Simulation summary

Crystal  Space group  Case  Method  Result
hexagonal Sc5C3N  No. 186  sheared by +4.5% between the [0001] and [1-100] axes  r2SCAN  energy relative to the unstrained cell 4.597 meV/atom; shear stress 2.144 GPa
BeO  I4/m  +4.5% biaxial strain in the (001) plane, other dimensions held  r2SCAN  energy relative to the unstrained cell 39.00 meV/atom; mean in-plane stress, positive in tension 16.05 GPa